crystal  symmetry  system  functional  mean outward shift of the defect site's first shell of neighbours [Å]  largest shift of a host atom [Å]
Sr-Au compound Sr$_{2}$Au  Pnnm, no. 58  neutral gold vacancy, 24-atom simulation cell  r²SCAN  0.012  0.045
Fe-Pt-Pd compound Fe$_{6}$PtPd  P4/mmm, no. 123  neutral palladium vacancy, 32-atom simulation cell  GGA-PBEsol  -0.068  0.074
Ba-Ag compound Ba$_{2}$Ag  P31m, no. 157  neutral barium vacancy (4-fold site), 27-atom simulation cell  GGA-PBEsol  0.191  0.837
Pd-Zn-Ga-Sn compound Pd$_{4}$Zn$_{2}$GaSn  P4/mmm, no. 123  neutral tin antisite on the palladium site, 32-atom simulation cell  r²SCAN  0.060  0.235
Cd$_{2}$SiO$_{4}$  Fddd, no. 70  neutral silicon vacancy, 28-atom simulation cell  r²SCAN  -0.001  0.158
GaAl$_{6}$P$_{4}$As$_{3}$  R3m, no. 160  neutral arsenic vacancy (site 2 of 3), 42-atom simulation cell  r²SCAN  -0.261  0.327
Be-Co-Al compound Be$_{4}$CoAl  F$\bar{4}$3m, no. 216  neutral beryllium antisite on the aluminum site, 48-atom simulation cell  r²SCAN  -0.032  0.042
spinel ZnCo$_{2}$O$_{4}$  -  neutral zinc antisite on the cobalt site, 28-atom simulation cell  r²SCAN  0.128  0.157